Computed values

With a mean-field microkinetic model on optB88-vdW//rev-vdW-DF2 (worse than guessing on published processes), we obtain for thermal ALD of Ru on Ru(0001) from Ru(cymene)(chd), then HCOOH (doses: 10 Pa for 2 s then 100 Pa for 10 s, with 5 s purges, chd: 1,3-cyclohexadiene, cymene: p-cymene) (remark: this model missed its lab check; the model has no sink for the precursor's carbon, so any that stays limits growth; no growth of Ru, with solid C favoured; that may be false, as this functional puts deposition too far uphill) a net growth per cycle (GPC) of Ru at 300 °C of 0.031 atoms/nm².